| Compound | System | Theory | Remark | Log10 of the rate of crossing the barrier in s⁻¹ (from the gas at 1 Torr, per free site, 25 °C) | Log10 of the rate of crossing the barrier in s⁻¹ (from the gas at 1 Torr, per free site, 250 °C) | Log10 of the rate of crossing the barrier in s⁻¹ (from the gas at 1 Torr, per free site, 600 °C) | Log10 of the rate constant of crossing the barrier in s⁻¹ (from the adsorbed state, 25 °C) | Log10 of the rate constant of crossing the barrier in s⁻¹ (from the adsorbed state, 250 °C) | Log10 of the rate constant of crossing the barrier in s⁻¹ (from the adsorbed state, 600 °C) |
|---|---|---|---|---|---|---|---|---|---|
| H/Si(110) at a coverage of one H on every top-layer Si atom | etch step (*Si)(*SiH)2Si(OH) + H2O(g) → (*SiH)2Si(OH)2 + *SiH (H2O breaking the Si-Si back bond), 1.25 nm² cell | transition-state theory on rev-vdW-DF2//r²SCAN+rVV10 | r2SCAN+rVV10 missed its lab check on barriers | -16.1 | -8.0 | -3.7 | -11.8 | -1.6 | 3.8 |